DFT results

According to LAK on r2SCAN geometries, a Ga atom (bonded to 4 O at 1.83 to 1.93 Å) in InGaZnO4 in a low-density amorphous state at 5.53 g/cm³ (defect-free, quenched sample 3) (remark: such values missed their lab check; a learned potential made the glass; the sign means little, as η is near 1) has a nuclear quadrupole coupling constant C_Q of ⁷¹Ga of -15.6 MHz.